HSE06 run on L12 Ag₃In, (111) face, t_film = 9.6 Å (remark: doubtful: the k-mesh, or the interpolation on it, may be too coarse) finished: electronic density of states near the Fermi level (within about 0.2 eV) = 0.345 states/eV per atom
HISS run on Ru4RhNi (P3m1), (11-20) surface, 6.7 Å film finished: electronic density of states near the Fermi level (within about 0.2 eV) = 0.747 states/eV per atom
r2SCAN run on YWO4 (C2/c), (010) surface, 10.9 Å film finished: electronic density of states near the Fermi level (within about 0.2 eV) = 0.481 states/eV per atom
r2SCAN run on BaIr₄In₆, film, in (001) orientation,, thickness: approx. 10 Å, indexing: ordered cell finished: electronic density of states near the Fermi level (within about 0.2 eV) = 0.662 states/eV per atom
SG4 run on In₄Sn (P4/nbm, No. 125) finished: electronic density of states near the Fermi level (within about 0.2 eV) = 0.512 states/eV per atom
PBEsol run on NbW2Mo (F-43m), (110) surface, 11.2 Å film (remark: doubtful) finished: electronic density of states near the Fermi level (within about 0.2 eV) = 0.679 states/eV per atom
r2SCAN+SOC run on IrPdZnSn (I4̄m2, No. 119), (100) face, t_film = 6.2 Å finished: electronic density of states near the Fermi level (within about 0.2 eV) = 0.475 states/eV per atom
HSE06 run on CaMg₄Ag₂ (P4₂/mnm, No. 136), (001) face, t_film = 11.3 Å (remark: doubtful) finished: electronic density of states near the Fermi level (within about 0.2 eV) = 0.339 states/eV per atom
rev-vdW-DF2 run on HfN (P6₃/mmc, No. 194) finished: electronic density of states near the Fermi level (within about 0.2 eV) = 0.260 states/eV per atom
r2SCAN+SOC run on La3Pt2Si4 (C2/m) finished: electronic density of states near the Fermi level (within about 0.2 eV) = 0.506 states/eV per atom
r2SCAN run on Ta₂NbSiC₄ (P3m1, No. 156), (112̄0) face, t_film = 4.9 Å finished: electronic density of states near the Fermi level (within about 0.2 eV) = 0.204 states/eV per atom
AM05 run on BaZnAl2 (R-3m), (11-20) surface, 4.3 Å film finished: electronic density of states near the Fermi level (within about 0.2 eV) = 0.763 states/eV per atom
r2SCAN run on Ba₂LaO₃, film, in (001) orientation,, around 12 Å in thickness, indices relative to the ordered structure's axes, outermost Ba exchanged for Sr finished: electronic density of states near the Fermi level (within about 0.2 eV) = 0.361 states/eV per atom
WC run on Au4GeBi2 (P21/m), (110) surface, 9.0 Å film finished: electronic density of states near the Fermi level (within about 0.2 eV) = 0.320 states/eV per atom
r2SCAN run on CaMg₂Zn₉ (C2/m, No. 12), (100) face, t_film = 12.7 Å finished: electronic density of states near the Fermi level (within about 0.2 eV) = 0.298 states/eV per atom
PBEsol run on Ti₂TaMo₃ (P3m1, No. 156), (112̄0) face, t_film = 4.5 Å finished: electronic density of states near the Fermi level (within about 0.2 eV) = 1.727 states/eV per atom
HSE06 run on Au₂In₆Sn (P3̄m1, No. 164) finished: electronic density of states near the Fermi level (within about 0.2 eV) = 0.297 states/eV per atom
PBEsol run on Ca₂Cu₃O₅ (Cmmm, No. 65), (100) face, t_film = 7.7 Å finished: electronic density of states near the Fermi level (within about 0.2 eV) = 0.636 states/eV per atom
r2SCAN run on Ta₃NbP₄ (Imm2, No. 44), (100) face, t_film = 6.6 Å finished: electronic density of states near the Fermi level (within about 0.2 eV) = 0.276 states/eV per atom
r2SCAN run on RuNbO₄ (P4̄2₁m, No. 113), (100) face, t_film = 7.2 Å finished: electronic density of states near the Fermi level (within about 0.2 eV) = 0.476 states/eV per atom
HISS run on MgCo₄Ga₃ (R3̄m, No. 166), (112̄0) face, t_film = 8.1 Å finished: electronic density of states near the Fermi level (within about 0.2 eV) = 0.346 states/eV per atom
r2SCAN+SOC run on Ta₃W₄Mo (P4/mmm, No. 123) finished: electronic density of states near the Fermi level (within about 0.2 eV) = 0.474 states/eV per atom
PBEsol run on Cu₃Sn, film, in (001) orientation,, thickness ≈ 10 Å, Al substituted for the outermost Sn (remark: doubtful) finished: electronic density of states near the Fermi level (within about 0.2 eV) = 0.351 states/eV per atom
r2SCAN run on NiAuSn₆ (R3̄, No. 148), (101̄0) face, t_film = 3.7 Å (remark: doubtful) finished: electronic density of states near the Fermi level (within about 0.2 eV) = 0.364 states/eV per atom